Task: estimate the PBEsol result for rhombohedral Mg2Sc2Ag3 [R-3m, #166] (remark: without LO-TO splitting).
Answer: highest optical phonon frequency at Γ 273 1/cm